r2SCAN+rVV10 run on tetragonal cadmium tin sulfide (CdSnS2) (space group P4/mmm), Ga-for-Sn substitution (Ga_Sn), on 1 of 8 sublattice sites finished: energy of substitution = -0.05 eV
DFT (r2SCAN) run on MgAgBi (space group P4/nmm), Se substituting for Bi, 1 in 8 finished: energy of substitution = -0.71 eV
r2SCAN+D3(BJ)-ATM run on stannite-type CZTSe, Zr-for-Cu substitution (Zr_Cu), on 1 of 10 sublattice sites finished: energy of substitution = -0.25 eV
DFT (PBEsol) run on rhombohedral zirconium tantalum tungsten carbide (Zr3TaWC5) (space group R3m), Hf-for-Zr substitution (Hf_Zr) (site 3 of 3), on 1 of 12 sublattice sites (remark: doubtful: the result may have an error that comes from the set-up or the analysis) finished: energy of substitution = -0.38 eV
DFT (PBEsol) run on Ag3AsS4 (space group Pmn21), W substituting for Ag (site 2 of 2), 1 in 12 finished: energy of substitution = -0.69 eV
vdW-DF-cx run on monoclinic hafnium trisulfide (space group P2_1/m), vanadium-for-Hf substitution, on 1 of 8 sublattice sites (remark: doubtful: it includes the strain energy of another functional's geometry) finished: energy of substitution = 2.64 eV
DFT (r2SCAN) run on monoclinic indium gallium aluminum nitride (InGa4Al3N8) (space group Pm), O-for-N substitution (O_N) (site 3 of 8), on 1 of 16 sublattice sites finished: energy of substitution = -0.69 eV
MACE-MPA-0 (machine-learned potential) run on hexagonal MgSn2 intermetallic (space group P-62m), In-for-Mg substitution (In_Mg), on 1 of 12 sublattice sites finished: energy of substitution = 0.17 eV
PET-OMat-S (machine-learned potential) run on beta-lead dioxide, Sn-for-Pb substitution (Sn_Pb), on 1 of 8 sublattice sites finished: energy of substitution = -2.31 eV
DFT (PBEsol) run on CsFeF4 (space group P4/nmm), Rb substituting for Cs (site 2 of 2), 1 in 4 (remark: not the ground state) finished: energy of substitution = 0.08 eV
DFT (PBEsol) run on monoclinic tin silicide (SnSi9) (space group Cm), Al-for-Si substitution (Al_Si) (site 4 of 5), on 1 of 45 sublattice sites (remark: doubtful) finished: energy of substitution = 0.60 eV
DFT (PBEsol) run on rhombohedral cesium thallium bromide (CsTlBr2) (space group R-3m), S-for-Br substitution (S_Br), on 1 of 14 sublattice sites finished: energy of substitution = 2.67 eV
PET-OMat-S (machine-learned potential) run on trigonal Ga4In2PAs5 (space group P3m1), Ge-for-In substitution (Ge_In) (next to 1 As and 3 P), on 1 of 8 sublattice sites finished: energy of substitution = 0.78 eV
DFT (r2SCAN) run on trigonal zirconium titanium niobium nitride (Zr2TiNb3N6) (space group P3m1), S-for-N substitution (S_N) (site 3 of 6), on 1 of 24 sublattice sites finished: energy of substitution = 2.90 eV
hybrid DFT (HSE06) run on orthorhombic Au4Hf2ZrSn4 intermetallic (space group Fmm2), Zn-for-Sn substitution (Zn_Sn) (site 1 of 2), on 1 of 12 sublattice sites (remark: doubtful: it includes the strain energy of another functional's geometry) finished: energy of substitution = 1.69 eV
r2SCAN+rVV10 run on In3Ga2P4As (space group I-4m2), Sn substituting for In (next to 2 As and 2 P), 1 in 9 finished: energy of substitution = 1.49 eV
DFT (r2SCAN) run on tetragonal Zn2GeSiP4 (space group I-4), B-for-Si substitution (B_Si), on 1 of 4 sublattice sites finished: energy of substitution = 1.38 eV
DFT (r2SCAN) run on hexagonal zirconium ruthenium silicide (Zr2Ru12Si7) (space group P-6), Na-for-Zr substitution (Na_Zr) (18-fold site), on 1 of 4 sublattice sites finished: energy of substitution = 3.21 eV
r2SCAN+SOC run on hexagonal scandium gallium oxide (Sc3GaO) (space group P6_3/mmc), Sn-for-Ga substitution (Sn_Ga), on 1 of 6 sublattice sites finished: energy of substitution = -0.28 eV
r2SCAN+rVV10 run on InGaAl2Sb4 (space group I-4), Cd substituting for In, 1 in 5 (remark: doubtful) finished: energy of substitution = 0.67 eV
DFT (PBEsol) run on Ti4NbC3N2 (space group R-3m), V substituting for Ti (site 1 of 2), 1 in 16 finished: energy of substitution = 1.27 eV
DFT (PBEsol) run on cubic vanadium (space group Im-3m), Pd on a lattice site (Pd_V), on 1 of 32 sublattice sites finished: energy of substitution = -0.95 eV
DFT (r2SCAN) run on NiAs-type SnCu, Re substituting for Sn, 1 in 16 (remark: doubtful) finished: energy of substitution = 3.61 eV
SevenNet-0 (machine-learned potential) run on cubic ZrCo5 intermetallic (space group F-43m), Au-for-Co substitution (Au_Co) (16-fold site), on 1 of 20 sublattice sites finished: energy of substitution = -0.36 eV
DFT (r2SCAN) run on Cd4ZnSTe4 (space group Cm), Br substituting for Te (site 2 of 4), 1 in 12 (remark: doubtful) finished: energy of substitution = 0.50 eV
DFT (r2SCAN) run on Sr4HgPb2 (space group R-3m), In substituting for Pb, 1 in 8 finished: energy of substitution = 1.06 eV
DFT (PBEsol) run on orthorhombic NbCu3S2Te2 (space group Cmm2), Bi-for-Te substitution (Bi_Te), on 1 of 8 sublattice sites finished: energy of substitution = 1.68 eV
r2SCAN+rVV10 run on rhombohedral Zr2Nb3Fe intermetallic (space group R-3m), Mo-for-Fe substitution (Mo_Fe), on 1 of 4 sublattice sites finished: energy of substitution = -0.35 eV
LAK run on monoclinic magnesium mercury zinc sulfide (Mg2Hg2ZnS5) (space group Cm), I-for-S substitution (I_S) (next to 2 Hg, 1 Mg and 1 Zn), on 1 of 15 sublattice sites (remark: doubtful: it includes the strain energy of another functional's geometry) finished: energy of substitution = 1.40 eV
TPSS run on rhombohedral barium disilicide (space group R-3m), La-for-Ba substitution (La_Ba), on 1 of 8 sublattice sites (remark: doubtful: it includes the strain energy of another functional's geometry) finished: energy of substitution = -0.41 eV
DFT (r2SCAN) run on triclinic Zn6S3SeTe2 (space group P1), Cl-for-S substitution (Cl_S) (site 1 of 3), on 1 of 6 sublattice sites finished: energy of substitution = 1.49 eV
hybrid DFT (HSE06) run on orthorhombic La4GaSn3 intermetallic (space group Pmm2), Zn-for-Sn substitution (Zn_Sn) (site 2 of 3), on 1 of 12 sublattice sites finished: energy of substitution = 1.74 eV